We ran r2SCAN+rVV10 on the reaction Si-CH3 + HBr → Si-Br + CH4 of one molecule with one Si-CH3 bond in amorphous organosilicate dielectric (SiCOH) averaging 0.67 methyl groups per silicon atom (simulated as Si27C18O45H54) (final state, single site selected for low E_TS, initially d(Si–C) = 1.83 Å, attacked Si bonded to 3 O + 1 C, leaving C to 3 H + 1 Si at θ = 110°, 110°, 113° from this bond) (remark: the glass is a bond-switching model) and found that its d(Si–Br) between the attacked atom and the Br from the molecule is 2.20 Å.

We ran PBEsol at r2SCAN's lattice on the lanthanum-oxygen pair (La_Al–O_i) in corundum (Al2O3) (C1-symmetric defect with net charge +1) and found that its bond length r(O–O) in the defect center is 1.371 Å.